Simulation summary

At the r²SCAN+rVV10 level, a substrate-free HfO2 film with a thickness of 3 cation layers, cut parallel to the (100) plane of the polar Pca21 crystal (without surface passivation, polar axis along [001]) (remark: not checked against measurements; it may have no barrier to the lower form; only metastable) shows a layer-resolved ECoN averaged over both slab faces, cation layer 1 from the surface of 4.9 and a layer-resolved ECoN averaged over both slab faces, cation layer 2 from the surface of 6.8.
According to r²SCAN+rVV10, a substrate-free ZrO2 film with a thickness of 6 cation layers, cut parallel to the (001) plane of the polar Pca21 crystal (polar axis along c, clean surfaces, labeled by the as-cut polarization) (remark: not checked against measurements; the film left that phase as it relaxed, and what it became depends on the search) has an effective co-ordination number of cation layer 1, counting inwards from the face with positive bound polarisation charge of 4.8, an effective co-ordination number of cation layer 2, counting inwards from the face with positive bound polarisation charge of 5.7, an effective co-ordination number of cation layer 3, counting inwards from the face with positive bound polarisation charge of 5.7, an effective co-ordination number of cation layer 4, counting inwards from the face with positive bound polarisation charge of 5.8, an effective co-ordination number of cation layer 5, counting inwards from the face with positive bound polarisation charge of 5.7 and an effective co-ordination number of cation layer 6, counting inwards from the face with positive bound polarisation charge of 4.8.